{"compound": "YLaCa", "space_group": "I4mm", "method": "r²SCAN", "Ca 3d contribution to N(E_F) in states per eV per Ca atom": 0.62, "La 5d contribution to N(E_F) in states per eV per La atom": 0.93, "La 4f contribution to N(E_F) in states per eV per La atom": 0.077, "Y 4d contribution to N(E_F) in states per eV per Y atom": 0.98}